| Crystal | Case | Functional | Remark | Initial-state O 1s binding-energy shift (relative to its element's mean in the defect-free film) [eV] | Initial-state O 1s binding-energy shift (relative to the same atom without the defect) [eV] |
|---|---|---|---|---|---|
| a-InGaZnO4 | O atom (bonded to 1 In, 1 Ga and 1 Zn; to 1 In, 2 Ga and 1 Zn without the defect; 2.70 Å from the defect) at interstitial H (charge -1; as H on metal; nearest metals Ga at 1.6 Å, Zn at 1.7 Å, In at 2.9 Å, Zn at 3.0 Å and Zn at 3.5 Å) | DFT-r2SCAN | not checked against measurements; a learned potential made the glass; usually not the lowest form at this charge; includes a lasting rearrangement of the glass; without the cell's charged background, about 0.2 eV higher per unit of positive charge; with the core hole its sign may differ | 0.02 | -0.38 |